First-principles data

Compound, Space group, Case, Functional, Result, lab value
zincblende aluminium arsenide, F-43m, +1.2% [001] uniaxial strain, PBE, static relative permittivity 11.6, "unstrained AlAs (zincblende, F-43m): static permittivity = 10.16"
InB4AsSb4, R3m, -, MACE-MPA-0 (machine-learned potential), shear modulus (VRH average) 14.55 GPa; VRH-averaged elastic modulus E 40.06 GPa; elastic stiffness constant C11 121.8 GPa; elastic stiffness constant C12 52.14 GPa; elastic stiffness constant C13 33.01 GPa; elastic stiffness constant C33 55.19 GPa, -
Ga3AlN4, P-43m, -, GW (G0W0 from PBE), calculated VBM–CBM gap 3.66 eV, "Al0.25Ga0.75N (alloy): optical gap = 4.2 eV (film, nanostructure, 10 K, approximate absorption edge, waveguide layer in GaN quantum dot heterostructure, photoluminescence excitation)"
Sc5AlN6, P31m, -, PBE, calculated VBM–CBM gap 0.75 eV, -